Calculated properties

## the reaction Mo((CH3)3CN)2Cl2(g) + 3/5 N2O(g) → Mo(s) + 8/5 CH3C(CH3)NH(g) + 8/5 CH3CN(g) + 3/10 O2(g) + 2 HCl(g)
CCSD(T) with measured sublimation enthalpies results
reaction enthalpy at 298 K: 2.49 eV